DFT results

1. HoCu2Si2(100) surface (I4/mmm), 7.8 Å film: DFT-PBEsol average DOS within approximately ±0.2 eV of the Fermi level 1.486 states/eV per atom, spin polarization P close to the Fermi level -72.02 %, highest spin magnetic moment among all atomic sites 3.667 μB
2. PdNi2Sn (P4/mmm): DFT-PBEsol K0 185 GPa
3. GaAlS3 (Cmc2_1), 2D form, 2 layers: rVV10 E_vac − E_VBM 6.66 eV
4. ZnAlAsS (R3m): DFT-PBEsol Debye temperature from elastic wave velocities 368.1 K
5. YAu2In, (11-20) film, about 9 Å thick (on the ordered crystal's own axes): DFT (LDA) E_vac − EF 4.35 eV
6. MoO3-II (P2_1/m): optB88-vdW theoretical largest energy gap near the Fermi level 1.920 eV, theoretical E_LUMO − E_HOMO 1.920 eV [lab value: MoO3 (Pnma): band gap = 2.9 eV]
7. IrRhCoNi (R3m), (11-20) surface, 6.6 Å film: hybrid DFT (HSE06) (remark: doubtful) E_vac − EF 4.49 eV
8. ordered YCdAl0.25Ga0.75 (Imm2): DFT (r2SCAN) crystallographic density Dx 6.409 g/cc, mean nearest-neighbour (NN) spacing 2.838 Å, a-axis lattice constant 4.616 Å, unit cell dimension b 14.58 Å, lattice constant c 8.020 Å, average distance between Al and its 3 nearest neighbours 2.664 Å
9. Cd2SnS2Se (P3m1), As at the Se position (As_Se), 1 in 4: r2SCAN+SOC (remark: doubtful: it includes the strain energy of another functional's geometry) ΔE_sub 1.12 eV
10. thortveitite-type In2Si2O7, W at the Si position (W_Si), 1 in 6: DFT (r2SCAN) (remark: doubtful: the result may have an error that comes from the set-up or the analysis) highest spin magnetic moment among all atomic sites 0.795 μB
11. SrMnP (P4/nmm), Fe at the Mn position (Fe_Mn), 1 in 8: DFT (r2SCAN) (remark: doubtful) average DOS within approximately ±0.4 eV of the Fermi level 0.499 states/eV per atom, spin polarization P close to the Fermi level -22.02 %, cell spin magnetic moment 13.83 μB, highest spin magnetic moment among all atomic sites 2.986 μB
12. Ag3TeS3(001) surface (P2_1/m), 8.1 Å film: rev-vdW-DF2 (remark: doubtful: it includes the strain energy of another functional's geometry) E_surf 0.46 J m⁻²
13. Pt2NiZn (I4/mmm), (100) surface, 3.9 Å film: r2SCAN+SOC theoretical bandgap energy 0.00 eV
14. KNaTeBr6(11-20) surface (P312), 7.3 Å film: DFT-PBEsol electron affinity (EA) 4.24 eV
15. AuCu(110) surface (I4_1/amd), 12.0 Å film: DFT-PBEsol average DOS within approximately ±0.2 eV of the Fermi level 0.288 states/eV per atom
16. Ba2IrPtGe (P4/nmm), neutral missing Ir atom (v_Ir), 30-atom cell: TM average DOS within approximately ±0.4 eV of the Fermi level 0.453 states/eV per atom
17. In3As2Sb(010) surface (Cmc2_1), 11.4 Å film: hybrid DFT (HSE06) theoretical minimum vertical band gap 1.082 eV
18. Pd5AuCu2 (I4/mmm), Cd at the Cu position (Cd_Cu), 12.5% Cd: DFT-PBEsol average DOS within approximately ±0.4 eV of the Fermi level 0.870 states/eV per atom
19. KBa3Nb4O12 (P4/mmm), neutral Nb interstitial, 40-atom cell: HSEsol average DOS within approximately ±0.4 eV of the Fermi level 0.220 states/eV per atom
20. CsZn2BO3Cl2 (R32), neutral B self-interstitial (B_i), 36-atom cell: DFT (r2SCAN) largest atomic shift in the host crystal 1.782 Å
21. ordered Rb0.5Na0.5PbSb0.25As0.75 (Cm): DFT-PBEsol cell volume per atom 32.4 Å³/atom
22. PbCdSeTe (P1), neutral Te-on-Cd antisite defect (Te_Cd) (site 2 of 3), 36-atom cell, from the pure elements: rVV10 defect formation energy 1.36 eV
23. MgSnSi2O6(001) surface (C2/c), 10.3 Å film: HISS (remark: doubtful: it includes the strain energy of another functional's geometry) E_surf 0.75 J m⁻²
24. Mg2Pd3Sb, film with its surfaces parallel to the (11-20) planes, about 9 Å thick (on the ordered crystal's own axes): hybrid DFT (HSE06) E_vac − EF 4.11 eV